DFT results

According to r2SCAN+rVV10 on rev-vdW-DF2 geometries, an ordered monolayer of the phosphonic acid C6H7O3P (R-PO(OH)2 → RPO3H* + ½ H2, R = phenyl) on bare WC(0001), ending in W (areal density 4.55 nm⁻², 2-molecule supercell) (remark: not checked against measurements) has a monolayer formation energy per molecule from the uncoated substrate and the vapor (negative values favorable) of -3.44 eV and a work function of the surface without the monolayer of 5.15 eV.
At the HSE06-D3(BJ)//r2SCAN+rVV10 level, the etch step (*N)SiF3 + HF(g) → *NH + SiF4(g) (HF breaking the last Si-N back bond, with a neighbouring group of the surface as the proton's relay; once the site has reacted with 2 HF; the site also has a dative bond to *NH2) on β-Si3N4(10-10) with 4.5 NH2 and 4.5 NH per nm² (1.32 nm² cell) shows a theoretical electronic band gap of the thin slab prior to the step, with surface states included of 4.70 eV, a pre-reaction highest occupied energy level of the slab with respect to vacuum of -5.64 eV, a slab LUMO energy vs. vacuum before the reaction step of -0.94 eV, a theoretical thin-slab band gap including surface states after the reaction step and removal of any gaseous product of 4.59 eV, an E_HOMO − E_vac of the slab (after the step, any gaseous product desorbed) of -5.48 eV and a lowest unoccupied energy level of the slab relative to vacuum after the reaction step and removal of any gaseous product of -0.89 eV.